First-principles data

1. trigonal S3SeZr2 in P3m1, #156: PBE+D3(BJ) softest optical mode frequency at q = 0 (negative if unstable) 31.61 cm⁻¹
2. SnSe2 in P-3m1, on the lattice of PtSe2: DFT-LDA (remark: without LO-TO splitting) top zone-centre optical mode 254 cm⁻¹